Calculated properties

Within DFT-r2SCAN, GaCu2Y (#194) is found to have an imaginary part of the interband dielectric function at 3 eV of 9.8 and an imaginary part of the interband dielectric function at 5 eV of 7.9.
CoMo4Ta5 (#123) was studied in DFT-r2SCAN, where its average partial charge on tantalum by Bader partitioning equals 0.63 e, its average partial charge on molybdenum by Bader partitioning equals -0.58 e and its average partial charge on cobalt by Bader partitioning equals -0.87 e.
Within r2SCAN+rVV10, BaYSe2 (R-3m) is found to have a color coordinate L* of 26, an a* coordinate in CIELAB color space of 13, a yellowness (b*) of -19 and a chroma (C*ab) of 23.
Within r2SCAN+rVV10, AgH2I3 (#2) is found to have an EFG tensor eigenvalue Vzz for Ag of 2.40 ×10²¹ V/m² and a η of the EFG at Ag of 0.37.